Pd2 V1 Zn1 (space group P4/mmm)
functional: PBEsol
density of states within about 0.4 eV of the Fermi level: 0.666 states/eV per atom

Mo5RuAl2 (space group P-4m2)
functional: r2SCAN+rVV10
density of states within about 0.4 eV of the Fermi level: 0.537 states/eV per atom

HfZr2Se2Te4 (space group P1), Sb substituting for Te (site 1 of 4), 1 in 16
functional: r2SCAN+D3(BJ)
density of states within about 0.4 eV of the Fermi level: 0.196 states/eV per atom

C2 Nb3 (space group P4/mbm)
functional: r²SCAN
density of states within about 0.4 eV of the Fermi level: 0.431 states/eV per atom
shear modulus (Hill average): 143.2 GPa
Young's modulus (Hill average): 364.5 GPa
elastic constant C11: 471.0 GPa
elastic constant C12: 190.6 GPa
elastic constant C13: 159.9 GPa

As1 Co1 Cu1 (space group P4/nmm), Sn incorporated on the As sublattice, on 1 of 8 sublattice sites
functional: r²SCAN
density of states within about 0.4 eV of the Fermi level: 0.576 states/eV per atom

V6IrGe (space group Pm-3), Zn substituting for Ge, 1 in 4
functional: HSE06
density of states within about 0.4 eV of the Fermi level: 0.638 states/eV per atom

Sc2MoGa5 (space group I4mm)
functional: r²SCAN
density of states within about 0.4 eV of the Fermi level: 0.399 states/eV per atom

Ti3PtSi4 (space group Pm)
functional: AM05
density of states within about 0.4 eV of the Fermi level: 0.624 states/eV per atom